{"compound": "ordered MgS₀.₂Te₀.₈", "space_group": "I4̄", "method": "PBEsol", "bulk modulus [GPa]": 40}
{"compound": "intermetallic Ag₃Cu", "space_group": "I4/mmm", "method": "PBEsol", "bulk modulus [GPa]": 128}
{"compound": "barium indium phosphide BaIn₂P₂", "space_group": "P6₃/mmc", "method": "PET-OMat-S (machine-learned potential)", "lowest ω_opt(Γ) (< 0 if imaginary) [cm^-1]": 37.21, "isotropic average of the lattice thermal conductivity tensor at 300 K [W/m-K]": 4.910, "lattice contribution to the thermal conductivity normal to the c axis at 300 K [W/m-K]": 5.417, "κL along the c axis at 300 K [W/m-K]": 3.896, "mean κ_lat of the monoisotopic crystal at T = 300 K [W/m-K]": 4.931}
{"compound": "AgF₆GeTl", "space_group": "P312", "system": "-4.5% biaxial strain parallel to (0001), zero out-of-plane strain", "method": "LDA", "calculated E_gap [eV]": 2.76}